LAK on r2SCAN geometries predicts that a Ga atom (bonded to 4 O; 3.82 Å from the defect) at an O vacancy (charge 0; the missing O was bonded to 1 In and 2 Ga; nearest metals Ga at 1.6 Å, In at 1.7 Å, Ga at 2.5 Å, Zn at 3.0 Å and Ga at 3.5 Å) in low-density amorphous structure of InGaZnO$_4$ at 5.53 grams per cubic centimetre (remark: such values missed their lab check; a learned potential made the glass) has a quadrupole interaction constant C_Q of the ⁷¹Ga nucleus of -10.0 MHz.

one-shot HSE06 on r2SCAN+rVV10 orbitals and geometries gives a free-standing (0001) film of 4 cation layers cut from hexagonal (P-3m1) La2O3 (indexed with a = 3.9 Å, b = 3.9 Å, c = 6.1 Å, (2×2) slab, each surface with 5 adsorbed H$_2$O per 53 Å²) (remark: the same calculation in r2SCAN+rVV10 missed its lab check; the film left that phase as it relaxed, and what it became depends on the search; the phase may yet survive in DFT) a binding energy per adsorbed H$_2$O relative to the pristine film (negative for favorable binding) of -1.094 eV.

detailed balance with unit sticking on optB88-vdW//rev-vdW-DF2 gives Rh(CH2CHCH2)3 adsorbed on Si-terminated MnP-type RhSi(011) (axes b < a < c) (remark: the same calculation in rev-vdW-DF2 missed its lab check on binding energies) a log10 k$_{des}$(200 °C) in s⁻¹ of 3.2, a log10 k$_{des}$(300 °C) in s⁻¹ of 5.8 and a log10 k$_{des}$(400 °C) in s⁻¹ of 7.6.

optB88-vdW//rev-vdW-DF2 predicts that F atom transfer from adsorbed SiF2I2 to the Si-terminated Mo3Si(110) surface, leaving SiFI2* (remark: the same calculation in rev-vdW-DF2 missed its lab check) has a forward barrier E$_a$,fwd, referenced to the adsorbed reactant of 1.25 eV and a TS energy vs. gas-phase reactant of -0.48 eV.

HISS gives O vacancy with added H near the amorphous HfO$_2$/amorphous InGa$_3$Zn$_2$O$_8$ interface (z = 0.7 Å into amorphous InGa$_3$Zn$_2$O$_8$, with z = 0 at interface 1) (remark: one site in one model; a metastable level in HSE06; the passivant doesn't stay bonded at the defect; the same calculation in HSE06 missed its lab check) a +2/+1 CTL referenced to the VBM of amorphous InGa$_3$Zn$_2$O$_8$ of 2.38 eV.

optB88-vdW//r2SCAN+rVV10 predicts that the reaction CCTBA → Co2(CO)6* + C6H10* (CCTBA = dicobalt hexacarbonyl tert-butylacetylene) on bare Ru(0001) (1.01 nm² cell) (remark: r2SCAN+rVV10 missed its lab check on barriers; a higher saddle may lie on the way; crowded by its periodic images; the saddle covers only part of the step; the saddle may be that of another motion) has an energy of the transition state with respect to the separated reactants of -5.27 eV.

RPBE ΔSCF on r2SCAN+rVV10 geometries predicts that an N atom (bonded to 2 C and Cu; one of 4 alike) of gaseous (N,N'-diisopropylacetamidinato)copper dimer ([Cu(iPr-amd)]2) (isolated molecular species) (remark: its lab check passed, but lacked some of these elements) has a N 1s binding energy (referenced to the vacuum level, calibrated to one measured line) of 402.88 eV and a ΔBE(N 1s) vs. gas-phase NH$_3$ (reference N bonded to 3 H) of -2.64 eV.

harmonic transition-state theory on optB88-vdW//rev-vdW-DF2 gives the elementary step H$_2$* → 2H* on Ir(111) with a F precoverage of 7.8 × 10¹⁴ atoms/cm² (simulation cell of 1.03 nm² in the surface plane) (remark: the same calculation in rev-vdW-DF2 missed its lab check on clean surfaces' barriers; an adsorbed state may be short-lived) a log10 of the forward rate constant in s⁻¹ at 200 °C of 12.9, a log10 of the forward rate constant in s⁻¹ at 300 °C of 13.0 and a log10 of the forward rate constant in s⁻¹ at 400 °C of 13.0.

r2SCAN+rVV10 gives one N2 molecule in porous carbon-doped oxide (SiCOH) with a methyl-to-silicon ratio of 2:3 (Si$_{27}$C$_{18}$O$_{45}$H$_{54}$ supercell) (at the top of the barrier in one periodic cell's bottleneck, closest contact 2.90 Å between N of the gas and H of the glass, opening centred 2.87 Å from the nearest atom of the undisturbed structure) (remark: the glass is a bond-switching model; a lower path may be missing; the top is approximate, as no saddle converged) an ω$_{harm}$ of the guest (highest mode, fixed host) of 2500 cm^-1, a 2nd highest harmonic frequency of the guest (host atoms fixed) of 50 cm^-1, a guest harm. vib. freq. (3rd highest, glass fixed) of 40 cm^-1, a harmonic wavenumber ν̃ of the 4th highest guest mode in a rigid glass matrix of 40 cm^-1 and a harmonic wavenumber ν̃ of the 5th highest guest mode in a rigid glass matrix of 30 cm^-1.

PBE0-D3(BJ)//ωB97X-D3(BJ) predicts that the gas-phase dissociation TeCl(NMe2) → TeCl + NMe2 (remark: not checked against measurements) has a D_0 of 1.90 eV.

HSE06 ΔSCF on r2SCAN+rVV10 geometries gives a Hf atom (in ClH7HfN3Si; bonded to 3 N, and to 4 N of the surface) of the adsorbed product of the step Hf-N-H* + SiH2Cl2 → Hf-N-SiH2Cl* + HCl (earlier: HfCl4 binds at N-H and loses Cl as HCl, then NH3 replaces the grafted group's Cl with NH2, releasing HCl (three times)) on β-Si3N4(0001) with 6.0 NH2 and 6.0 NH per nm² (coverage 0.67 per nm²) (remark: its lab check passed, but had no case like this; its calibration, in a metal, may not carry over; the product may have lower forms; less sure for a transition metal in a compound) a Hf 4f7/2 core-electron binding energy (CEBE) from the adsorbate-free substrate's vacuum level on a scale anchored to one measured line of 19.29 eV.

PBEsol on r2SCAN geometries gives Mn on Al's site at the antiphase boundary on (111) in cubic Al$_3$Sc [Pm$\bar{3}$m, No. 221] (R = 1/2[1$\bar{1}$0]) (remark: not checked against measurements) an E$_{seg}$ at the site nearest the fault plane, negative for binding of 0.083 eV and a segregation energy at the lowest-energy site near the fault (negative = bound) of -0.395 eV.

r2SCAN+rVV10 gives Ta(NMe2)5 adsorbed on hydroxylated monoclinic ZrO2(-111), with 4.5 bridging OH per nm² (not dissociated, surface concentration 0.75E14 cm-2) (remark: at best metastable, as a reacted form is lower in r2SCAN+rVV10; a bond of the surface opens) a deformation energy of the substrate of 0.71 eV, an adsorbate preparation energy of 0.79 eV, an interaction term of the adsorption energy, with adsorbate and surface in their deformed geometries of -2.97 eV and a ΔE$_c$,nl on adsorption (nonlocal dispersion term) of -0.88 eV.

DFT (r2SCAN) gives a defect pair of a C substitutional on O and a N substitutional on O in cubic In$_2$O$_3$ (charge +3, C1 symmetry, local vibrational mode: the 4th highest of 7) a mode kinetic energy fraction on the defect C of 0.72, a mode kinetic energy fraction on the defect N of 0.10, a modal KE fraction (O neighbour, 1.35 Å from defect C) of 0.09, a modal KE fraction (O neighbour, 1.32 Å from defect C) of 0.08 and an angle between ⟨111⟩ and the displacement of the defect C atom of 10 degrees.

DFT (r2SCAN) gives the bcc Mo(110) / 7.2 F atoms per nm² / hcp Ru(0001) junction (layers listed bottom to top, 14:15 commensurate supercell, up to 1.4% strain, close-packed directions misaligned by 11° between successive crystals) (remark: this method missed its lab check; an idealized interface; the parted faces rebuild) a work of separation at the weakest cut of 2.53 J m⁻².

rev-vdW-DF2 gives InMe3 adsorbed on bare CoSi2(111), ending in a Si-Co-Si trilayer (coverage 0.91 per nm², reacted: split into InCH3 (on Co and Si), CH3 (on Co and Si) and CH3 (on Si), 2 In-C bonds opened) (remark: not checked against measurements; other products may be lower) a reactive adsorption energy from the gas (negative if exothermic) of -3.18 eV.

ωB97M-V//ωB97X-D3(BJ) predicts that the gas-phase dissociative electron attachment e⁻ + Si(nPr)(OMe) → Si(OMe) + nPr⁻ (remark: not checked against measurements) has a thermodynamic energy threshold E$_{thr}$ at 0 K of 3.10 eV.

HSE06-D3//r2SCAN+rVV10 predicts that trifluoroacetylacetone (enol) adsorbed on Si0.5Ge0.5(100)-(2×1), with one H on each dimer atom (not dissociated, surface concentration 0.82E14 cm-2) (remark: not checked against measurements; one random arrangement of the alloy; at best metastable, as a reacted form is lower in r2SCAN+rVV10) has an electronic adsorption energy ΔE$_{ads}$, exothermic negative of -0.43 eV.

r2SCAN+rVV10 gives MeSH adsorbed on amorphous SiO2 with 2.1 OSiMe3 and 2.1 OH per nm² (not dissociated, surface concentration 0.69E14 cm-2) (remark: not checked against measurements; distant slab atoms move, so it may depend on the cell's size; one small patch, and a learned potential made the glass; the surface is metastable, as it has a lower form) an electronic adsorption energy ΔE$_{ads}$, exothermic negative of -0.52 eV.

LAK on r2SCAN geometries gives InP (F-43m) with Mg on 3.12% of the In sites (6.1×10²⁰ cm⁻³) (periodic array of neutral dopants, at the undoped r2SCAN+rVV10 lattice, no spin-orbit coupling) (remark: the same calculation in HSE06 missed its lab check) a calculated Δ(E$_C$ − E$_V$) of the pristine host with the same density p of jellium-compensated holes of 0.009 eV, a blue shift of the absorption edge of the undoped host at the same hole concentration in jellium of 0.324 eV, an optical mass m$_{opt}$ with the acceptors replaced by host atoms and jellium at the same hole count of 0.554 mₑ and an unscreened free-carrier plasma energy of the dopant-free host under p-type jellium doping to the same carrier concentration of 1.24 eV.

rev-vdW-DF2 gives C in place of one Si atom in the top plane of the Si-terminated tetragonal WSi2(112) surface (C relaxes off the site) (remark: this method missed its lab check on pure metals) a C-on-Si formation energy E$_{form}$ (chemical potentials: gas-phase CH$_4$ − 2 H$_2$ for C, elemental solid for Si) of 2.81 eV and a seg. energy (ref. like site at depth 4.4 Å, negative favors this site) of -1.61 eV.

rev-vdW-DF2//r2SCAN+rVV10 gives the reaction N-H* + SiMe3(NMe2) → N-SiMe3* + HNMe2 (SiMe3(NMe2) = (dimethylamino)trimethylsilane) on AlN(0001) with three NH$_2$ and one NH$_3$ per four surface Al atoms (lateral cell area: 1.00 nm²) (remark: r2SCAN+rVV10 missed its lab check on barriers; a lower path may exist; the polar slab has an unscreened field) a surface reaction barrier starting from the adsorbed state of 2.61 eV and an energy of the transition state with respect to the separated reactants of 2.06 eV.

r2SCAN ΔSCF on r2SCAN+rVV10 geometries predicts that a C atom (bonded to 3 H and C; 2.3 Å above the adsorbate-free surface's top heavy atom) of intact adsorbed AlEt3 on clean m-HfO$_2$($\bar{1}$11) (adsorption density 0.76 nm⁻²) (remark: its lab check passed, but had no case like this) has a C 1s core-electron binding energy (CEBE) from the adsorbate-free substrate's vacuum level on a scale anchored to one measured line of 289.31 eV.

optB88-vdW//rev-vdW-DF2 predicts that the (130) surface of orthorhombic ScSi [Cmcm, No. 63] (outer planes as cut: Sc/Si/Si/Sc at depths of 0.0/0.4/1.7/2.1 Å, axes: 4.0 × 9.9 × 3.7 Å) (remark: not checked against measurements) has a surface energy of 2.24 J m⁻².

DD-PBE0 predicts that a doubly H-occupied O vacancy in amorphous indium gallium oxide (In/Ga = 3/1) (remark: a learned potential made the glass; not checked against measurements; in r2SCAN it would probably ionise first at some sites) has a spread (1σ) over sites in the smallest single-hop diffusion barrier of H among the cations, charge state 0 of 0.26 eV.

rev-vdW-DF2//r2SCAN+rVV10 gives the reaction Al* + 3 F* + 2 SiH4(g) → Al vacancy + AlH2F(g) + 2 SiH3F(g) at a top Al atom (originally bonded to 4 F and 2 O) on non-crystalline AlOF (reconstructed surface, 1.39 nm² cell) (remark: r2SCAN+rVV10 missed its lab check on which materials etch; one site of one small amorphous model) an overall ΔE per removed atom of 5.75 eV.

DFT (r2SCAN) gives an In substitutional on Sn in tetragonal rutile SnO$_2$ a number of singly occupied orbitals in the 0 charge state of 1 and a number of singly occupied orbitals in the -1 charge state of 0.0.

DFT (LDA) gives polar o-Hf$_{0.5}$Zr$_{0.5}$O$_2$ with 6.25% of the cations replaced by Sn ((001) layer strained biaxially by +2%, random alloy modelled by a single Hf$_{15}$Zr$_{15}$Sn$_2$O$_{64}$ SQS, no domain walls, long axis as 1 and polarization direction as 3, fluorite taken as the nonpolar reference) (remark: not checked against measurements) a piezoelectric tensor component e$_{33}$ of -2.47 C/m², a piezoelectric tensor component e$_{31}$ of -2.97 C/m², a piezoelectric tensor component e$_{32}$ of -2.02 C/m², a piezoelectric tensor component e$_{15}$ of -0.52 C/m² and a piezoelectric tensor component e$_{24}$ of 0.49 C/m².

rev-vdW-DF2 predicts that multilayer WS$_2$ with 5 layers in AbA-CaC-AbA-CaC-AbA registry (registry given bottom first, anions in caps) (remark: not checked against measurements) has an interlayer distance between the facing atomic planes of layers 1 and 2 from the bottom of 3.052 Å, an interlayer distance between the facing atomic planes of layers 2 and 3 from the bottom of 3.050 Å, an interlayer distance between the facing atomic planes of layers 3 and 4 from the bottom of 3.050 Å and an interlayer distance between the facing atomic planes of layers 4 and 5 from the bottom of 3.052 Å.

a collision-limit estimate on ωB97M(2)//PBE0-D3(BJ) predicts that the gas-phase reaction NHCl2 → NHCl + Cl (remark: not checked against measurements) has an upper-bound log10 k(p→∞) at 200 °C, with k in s⁻¹ of -5.1, an upper-bound log10 k(p→∞) at 300 °C, with k in s⁻¹ of -1.3 and an upper-bound log10 k(p→∞) at 400 °C, with k in s⁻¹ of 1.4.

a mean-field microkinetic model on rev-vdW-DF2 (worse than guessing on published processes) gives Mo growth on Mo(110) by thermal ALD with sequential exposures to MoO$_2$(acetylacetonate)2 and SiH(CH$_3$)$_3$ (doses: 10 Pa for 2 s then 100 Pa for 10 s, with 5 s purges, acac: acetylacetonate) (remark: this model missed its lab check; the model has no sink for the precursor's carbon, so any that stays limits growth; saturation is unsure, as dense layers rebuild the surface; no growth of Mo, with solid C favoured; that may be false, as this functional puts deposition too far uphill; not yet steady) a net Mo deposition per ALD cycle at 100 °C of 0.00 atoms/nm² and a net Mo deposition per ALD cycle at 200 °C of 0.00 atoms/nm².

PBEsol (partly with r2SCAN force constants) + T-matrix and Boltzmann transport predicts that a Ba substitutional on Ga in cubic GaAs (off-centre Ba configuration, q = -1, n$_{def}$ = 1 × 10^20 cm^-3, phonon–electron scattering omitted) (remark: the same calculation in r2SCAN missed its lab check on dopants that give free carriers; the defect's scattering is probably a little low; from a small supercell, whose images affect the defect strongly; rough, as an atom is too loosely held to be harmonic) has an average phonon-defect relaxation rate 1/τ at 0.5 THz, force-constant change only of 120 ns⁻¹, an average phonon-defect relaxation rate 1/τ at 1 THz, force-constant change only of 17 ns⁻¹, an average phonon-defect relaxation rate 1/τ at 1.5 THz, force-constant change only of 110 ns⁻¹, an average phonon-defect relaxation rate 1/τ at 2 THz, force-constant change only of 93 ns⁻¹, an average phonon-defect relaxation rate 1/τ at 3 THz, force-constant change only of 71 ns⁻¹ and an average phonon-defect relaxation rate 1/τ at 4 THz, force-constant change only of 56 ns⁻¹.